Calculated properties

When BaAg₄F₁₂ (Im-3m) is calculated with r2SCAN meta-GGA, the main component V_zz of the EFG tensor at Ag is 1.38 ×10²¹ V/m², the EFG asymmetry parameter η at the Ag site is 0.00, the main component V_zz of the EFG tensor at Ba is 0.00 ×10²¹ V/m², the main component V_zz of the EFG tensor at F is 21.5 ×10²¹ V/m² and the EFG asymmetry parameter η at the F site is 0.12. When Zr₃Co₂Au₃ (P-62m) is calculated with r2SCAN meta-GGA, the main component V_zz of the EFG tensor at Zr is 4.47 ×10²¹ V/m², the EFG asymmetry parameter η at the Zr site is 0.06, the Zr quadrupolar coupling magnitude is 19.0 MHz, the frequency of the uppermost Zr NQR line is 5.70 MHz, the main component V_zz of the EFG tensor at Co is 7.49 ×10²¹ V/m² and the EFG asymmetry parameter η at the Co site is 0.00. We ran r2SCAN meta-GGA on ThRh₂Ge₂ (I4/mmm) and found that its main component V_zz of the EFG tensor at Ge is 5.43 ×10²¹ V/m², its EFG asymmetry parameter η at the Ge site is 0.00, its Ge quadrupolar coupling magnitude is 25.7 MHz and its frequency of the uppermost Ge NQR line is 4.29 MHz. When Li₂Bi(CO₃)(PO₄) (P2₁) is calculated with r2SCAN meta-GGA, the main component V_zz of the EFG tensor at P is -0.55 ×10²¹ V/m² and the EFG asymmetry parameter η at the P site is 0.38.